In experiments on TiN (Fm-3m) at ambient pressure, the plasma energy is 7 eV. At the PW91 level, rock-salt TiN (at 3 GPa) shows a DOS within ~0.2 eV of E_F of 0.425 states/eV per atom, a mean Fermi velocity ⟨v_F⟩ of 6.978 10⁵ m/s, an unscreened plasma energy averaged over polarisation directions of 7.690 eV and a direction-averaged resistivity scaling figure of merit (ρ_0λ) of 6.020 10⁻¹⁶ Ω m².
According to GGA-PBE, NiCoSi2 (P4/mmm) (on the lattice of RuCoSi2) has a DOS within ~0.2 eV of E_F of 0.647 states/eV per atom and a mean Fermi velocity ⟨v_F⟩ of 3.718 10⁵ m/s.